Crystal; Symmetry; System; Theory; Remark; Result
Y2ScInN4 (yttrium scandium indium nitride); Cm, no. 8; ε_[100] = -1.5%, uniaxial; PBE; -; "distance from scandium to the furthest atom in its first coordination sphere 2.378 Å; mean transverse strain ε_trans 0.337 %"
GaAs (gallium arsenide); -; two-dimensional crystal; LDA; doubtful; mean density of states in a window of roughly ±0.2 eV centred on EF 0.134 states/eV per atom
In2AlAs3 (indium aluminum arsenide); I-4m2, no. 119; -; PBEsol; -; Debye characteristic temperature from elastic data 271.6 K
FeTaS4 (iron tantalum sulfide); Cmmm, no. 65; (001) biaxial strain, ε = +0.5%; PBE; -; "mean density of states in a window of roughly ±0.4 eV centred on EF 0.637 states/eV per atom; max. atomic spin moment ms 1.372 Bohr magnetons; strain energy 0.397 meV per atom; half-trace of the in-plane stress tensor (compression negative) 0.770 GPa"